Calculated properties

[r2SCAN meta-GGA] Zn4Au3AgBa2 (P-4m2, tetragonal): electrons per atom (filled shells, Ba 5p) = 6.0, band centre from the Fermi level (filled shells, Ba 5p) = -13.83 eV, electrons per atom (filled shells, Ag 4d) = 9.9, band centre from the Fermi level (filled shells, Ag 4d) = -5.10 eV, electrons per atom (filled shells, Au 5d) = 9.8, band centre from the Fermi level (filled shells, Au 5d) = -4.74 eV
[r2SCAN+rVV10] Fr2GeOS2 (C2/m): electrons per atom (filled shells, S 3p) = 4.9, band centre from the valence band top (filled shells, S 3p) = -1.02 eV